Simulation summary

CsCdP (P4/nmm); the study of doping limits (r2SCAN+rVV10, against HSE06's band edges); n-type doping limit (E_CBM − E_F) -0.32 eV; p-type pinning energy relative to the VBM -0.36 eV; minimum of the electron and hole doping limits -0.36 eV
Cs1 Sm1 Te3 Zn1 (Cmcm, orthorhombic); the study of doping limits (r2SCAN, against HSE06's band edges); n-type doping limit (E_CBM − E_F) 0.30 eV; p-type pinning energy relative to the VBM -0.45 eV
O10 Sn3 Ti2 (Cmm2, orthorhombic); the study of doping limits (r2SCAN+rVV10, against HSE06's band edges); n-type doping limit (E_CBM − E_F) -0.22 eV; p-type pinning energy relative to the VBM 1.33 eV
Au2 Ba1 Ge1 Se4 (I222, orthorhombic); the study of doping limits (r2SCAN, against HSE06's band edges); n-type doping limit (E_CBM − E_F) 0.655 eV
Sb2 Sn1 Te4 (R-3m, rhombohedral); the study of doping limits (r2SCAN+rVV10, against HSE06's band edges); n-type doping limit (E_CBM − E_F) 0.42 eV; p-type pinning energy relative to the VBM -0.24 eV
Cd2 Mg1 Te3 (Cc, monoclinic); the study of doping limits (r2SCAN, against HSE06's band edges); n-type doping limit (E_CBM − E_F) -0.14 eV; p-type pinning energy relative to the VBM 0.03 eV
spinel ZnGa2O4 (Fd-3m); the study of doping limits (r2SCAN, against HSE06's band edges); n-type doping limit (E_CBM − E_F) -0.42 eV; p-type pinning energy relative to the VBM 2.05 eV
rhombohedral LaAlO3 (R-3c); the study of doping limits (r2SCAN, against HSE06's band edges); n-type doping limit (E_CBM − E_F) 0.12 eV; p-type pinning energy relative to the VBM 0.91 eV
orthorhombic ZnGeN2 (Pna21, orthorhombic); the study of doping limits (r2SCAN, against HSE06's band edges); n-type doping limit (E_CBM − E_F) -0.014 eV; p-type pinning energy relative to the VBM 1.24 eV
Cu2HgGeSe2S2 (C2); the study of doping limits (r2SCAN, against HSE06's band edges); n-type doping limit (E_CBM − E_F) 0.12 eV; p-type pinning energy relative to the VBM 0.02 eV; minimum of the electron and hole doping limits 0.02 eV
As1 Mg1 Na1 (P4/nmm, tetragonal); the study of doping limits (r2SCAN, against HSE06's band edges); n-type doping limit (E_CBM − E_F) -0.41 eV; p-type pinning energy relative to the VBM -0.06 eV; minimum of the electron and hole doping limits -0.41 eV
Ga4 Hg1 Sb4 Te1 (R3m, rhombohedral); the study of doping limits (r2SCAN+rVV10, against HSE06's band edges); n-type doping limit (E_CBM − E_F) -0.01 eV; p-type pinning energy relative to the VBM 0.22 eV